{"compound": "beta-silicon nitride", "space_group": "#176", "system": "interstitial iron atom, charge +1, 3 unpaired electrons", "method": "r2SCAN meta-GGA", "separation between the iron atom and each of its 6 nearest nitrogen atoms [angstrom]": 2.44, "Fe–N bond-stretching stiffness for each of the 6 N atoms closest to Fe [eV/Å²]": 0.2}
{"compound": "AlN (aluminum nitride)", "system": "interstitial iron atom, charge +2", "method": "HSE06 hybrid DFT", "separation between the iron atom and each of its 3 nearest nitrogen atoms [angstrom]": 2.07, "Fe–N bond-stretching stiffness for each of the 3 N atoms closest to Fe [eV/Å²]": 6.6, "4th to 6th shortest Fe–N interatomic distance [angstrom]": 2.15, "Fe–N stretching force constant for the 4th to 6th nearest N atoms [eV/Å²]": 3.2, "separation between the iron atom and each of its 3 nearest aluminum atoms [angstrom]": 2.18, "Fe–Al bond-stretching stiffness for each of the 3 Al atoms closest to Fe [eV/Å²]": 11.5}